Simulation summary

Pd3Se2 (Cmcm), Br(Se) (8-fold site), 1 in 12; MACE-MPA-0 (machine-learned potential); substitution energy: 0.52 eV
In3S4 (I41/amd), Cd(In) (6-fold site), 1 in 12; rev-vdW-DF2 (remark: doubtful: it includes the strain energy of another functional's geometry); substitution energy: -0.45 eV
α-germanium selenide (Pnma), Te(Ge), 1 in 16; PET-OMAD-S (machine-learned potential) (remark: doubtful: it includes the strain energy of another functional's geometry); substitution energy: 1.39 eV
rock-salt scandium monoselenide (Fm-3m), sodium replacing scandium, substitution level 1/16; LDA (remark: doubtful: it includes the strain energy of another functional's geometry); substitution energy: 0.18 eV
Cr23C6 (Fm-3m), Mo(Cr) (3-fold site), 1 in 23; PET-OMat-S (machine-learned potential); substitution energy: 0.72 eV
Zn4PdCa2Si3 (P-4m2), Au(Zn) (site 3 of 3), 1 in 12; GGA-PBEsol (remark: doubtful: it relaxed to a cell whose proportions differ from the given one's by over 8%); substitution energy: -0.33 eV
PbHgNaSb (F-43m), Bi(Sb), 1 in 8; PET-OMAD-S (machine-learned potential); substitution energy: -0.02 eV
BiZnTi6 (Pm-3), Ge(Bi), 1 in 4; GGA-PBEsol; substitution energy: -1.45 eV
InZnAg5 (P4/mmm), Sn(In), 1 in 4; WC (remark: doubtful: it includes the strain energy of another functional's geometry); substitution energy: 0.12 eV
tellurium trioxide (TeO3), N(O) in a sheet, 1 in 24; r²SCAN; substitution energy: 4.50 eV
IrTa4 (I4/m), Cu(Ir), 1 in 5; LDA (remark: doubtful: it includes the strain energy of another functional's geometry); substitution energy: 2.12 eV
niobium diboride (NbB2) (P-3m1), Bi(Nb), 1 in 18; HSE06; substitution energy: 8.91 eV
AlCu2Ti (Fm-3m), Re(Cu), 1 in 16; r²SCAN; substitution energy: 0.03 eV
α-zinc orthovanadate, Bi(V), 1 in 4; r²SCAN; substitution energy: 6.96 eV
L12 Co3Ta (Pm-3m), Ca(Ta), 1 in 8; SCAN+rVV10 (remark: doubtful: it includes the strain energy of another functional's geometry); substitution energy: 3.88 eV
AgNi4La2Ge3 (C222), Ga(Ge) (4-fold site), 1 in 9; GGA-PBEsol; substitution energy: 0.36 eV